DFT results

Within DFT (r2SCAN), Al on Hf's site next to Nb on Hf's site in monoclinic HfO2 (P21/c) (charge 0) (remark: such values missed their lab check) is found to have an initial-state chemical shift of the oxygen 1s binding energy, referenced to the perfect lattice, for the atom with the higher value of 2 distinct kinds lying 2.9 Å from the centre of the defect of -0.09 eV, an initial-state O 1s BE shift vs. pristine bulk (one atom at 3.1 Å from the defect center, lower-valued of 2 distinct environments there) of -0.23 eV, an initial-state chemical shift of the oxygen 1s binding energy, referenced to the perfect lattice, for the atom with the higher value of 2 distinct kinds lying 3.1 Å from the centre of the defect of 0.43 eV, an initial-state O 1s core-level binding energy shift relative to the pristine crystal for an atom 3.2 Å from the defect center of 0.15 eV, an initial-state O 1s core-level binding energy shift relative to the pristine crystal for an atom 3.7 Å from the defect center of -0.19 eV and an initial-state O 1s core-level binding energy shift relative to the pristine crystal for an atom 3.8 Å from the defect center of 0.21 eV.
Within DFT (r2SCAN), a defect pair of an yttrium-on-lanthanum substitution and a hydrogen interstitial defect (Y(La)–H(i)) in hexagonal lanthana (P-3m1, no. 164) (q = +1) (remark: such values missed their lab check) is found to have an initial-state O 1s core-level binding energy shift relative to the pristine crystal for an atom 1.7 Å from the defect center of 0.20 eV, an initial-state O 1s core-level binding energy shift relative to the pristine crystal for an atom 1.9 Å from the defect center of 1.76 eV, an initial-state O 1s core-level binding energy shift relative to the pristine crystal for an atom 2.2 Å from the defect center of 0.06 eV, an initial-state O 1s core-level binding energy shift relative to the pristine crystal for an atom 2.7 Å from the defect center of 0.09 eV, a mean initial-state O 1s binding energy shift of 2 atoms at 2.9 Å from the defect centre, relative to the pristine crystal of 0.12 eV and an initial-state O 1s core-level binding energy shift relative to the pristine crystal for an atom 3.4 Å from the defect center of 0.13 eV.